gas-phase reaction InFCl2 → InCl2 + F
functional: ωB97M-V//PBE0-D3(BJ)
remark: not checked against measurements
DH_298 (bond dissociation enthalpy): 439.1 kJ/mol
Gibbs free energy of reaction at 298 K and 1 bar: 399 kJ/mol
Gibbs free energy of reaction at 500 K and 1 bar: 371 kJ/mol
Gibbs free energy of reaction at 700 K and 1 bar: 344 kJ/mol

gas-phase reaction SiEt4 → SiEt3 + Et
functional: PBE0-D3(BJ)
DH_298 (bond dissociation enthalpy): 350.9 kJ/mol
reaction entropy at 298 K and 1 bar: 210 J/(mol K)

the gas-phase reaction Ta(NEt)F3 → Ta(NEt)F2 + F
functional: PBE0-D3(BJ)
DH_298 (bond dissociation enthalpy): 610.7 kJ/mol
reaction entropy at 298 K and 1 bar: 148 J/(mol K)

gas-phase reaction Ge(CF3)Cl3 → GeCl3 + CF3
functional: ωB97M(2)//PBE0-D3(BJ)
DH_298 (bond dissociation enthalpy): 291.5 kJ/mol

gas-phase reaction CoCl3 → CoCl2 + Cl
functional: ωB97M-V//PBE0-D3(BJ)
DH_298 (bond dissociation enthalpy): 156.4 kJ/mol
Gibbs free energy of reaction at 298 K and 1 bar: 123 kJ/mol
Gibbs free energy of reaction at 500 K and 1 bar: 100 kJ/mol
Gibbs free energy of reaction at 700 K and 1 bar: 77 kJ/mol

the gas-phase reaction Ti(NMe2)3(OPh) → Ti(NMe2)3 + OPh
functional: r2SCAN-D4//PBE0-D3(BJ)
remark: not checked against measurements
DH_298 (bond dissociation enthalpy): 384.0 kJ/mol

gas-phase reaction ReF3 → ReF2 + F
functional: PBE0-D3(BJ)
DH_298 (bond dissociation enthalpy): 420.8 kJ/mol
reaction entropy at 298 K and 1 bar: 130 J/(mol K)

gas-phase reaction PH2(OSiMe3) → PH2 + OSiMe3
functional: CCSD(T)//PBE0-D3(BJ)
remark: not checked against measurements
DH_298 (bond dissociation enthalpy): 387.5 kJ/mol

the gas-phase reaction AlMe2(NEtMe) → AlMe2 + NEtMe
functional: ωB97M(2)//PBE0-D3(BJ)
remark: not checked against measurements
DH_298 (bond dissociation enthalpy): 402.3 kJ/mol

gas-phase reaction WO2F2 → WOF2 + O
functional: ωB97M(2)//PBE0-D3(BJ)
remark: not checked against measurements
DH_298 (bond dissociation enthalpy): 686.1 kJ/mol

gas-phase reaction Al(NHtBu)3 → Al(NHtBu)2 + NHtBu
functional: CCSD(T)//PBE0-D3(BJ)
remark: not checked against measurements
DH_298 (bond dissociation enthalpy): 413.2 kJ/mol

the gas-phase reaction P(NiPr2)3 → P(NiPr2)2 + NiPr2
functional: PBE0-D3(BJ)
remark: not checked against measurements
DH_298 (bond dissociation enthalpy): 229.7 kJ/mol
reaction entropy at 298 K and 1 bar: 248 J/(mol K)